Simulation summary

Sc4InN5 (I4/m, No. 87) by MS1 => computed direct band gap 1.859 eV
SrZnSbH (P3m1, No. 156) by DD-r2SCANH => computed direct band gap 2.283 eV
BiGa2Al3As6 (P3m1) by r2SCAN+SOC (remark: doubtful: the gap is so narrow that the bands may be crossed or inverted) => computed direct band gap 0.472 eV
AgCuZnTiSe4 (I-4, No. 82) by evGW@r2SCAN => computed direct band gap 2.281 eV
CuPN2 (I-42d) by PBEsol => computed direct band gap 2.004 eV
Al4S4TeSe (Imm2, No. 44) by r2SCAN+D3(BJ) => computed direct band gap 3.233 eV
ZnSiN2 (R3m), at 10 GPa by PBE0 => computed direct band gap 3.081 eV
Al5AsSb4 (R3m, No. 160) by DD-r2SCANH+SOC => computed direct band gap 1.083 eV